Calculated properties

LaCrF6 (Fm-3m), (001) surface plane, 4.2 Å slab; r2SCAN; E_vac − E_VBM: 5.88 eV
Ba2SeTe (Pmmn), (100) surface plane, 11.9 Å slab; HSE06; E_vac − E_VBM: 4.33 eV
huanzalaite (MgWO4), (001) surface plane, 7.4 Å slab; PBE0@PBE; E_vac − E_VBM: 8.51 eV
CaH2PbO2Br2 (Cm), (010) surface, 9.7 Å film; r2SCAN+rVV10; E_vac − E_VBM: 5.98 eV